| Crystal | Case | Method | Remark | Intensity-weighted band centre (harmonic) [cm⁻¹] |
|---|---|---|---|---|
| amorphous SiO2 with a surface OH density of 4.1 nm⁻² | band of the Si-O stretch of OH bonded to Si (2 modes per cell) at the reacting site after the step O-H* + Si(nPr)(OMe)3 → O-Si(nPr)(OMe)2* + MeOH, in-plane cell area of 1.5 nm² | rev-vdW-DF2 | such values missed their lab check in r2SCAN+rVV10; one small patch, and a learned potential made the glass; the product may have lower forms; less sure, as it couples to atoms that were held | 932 |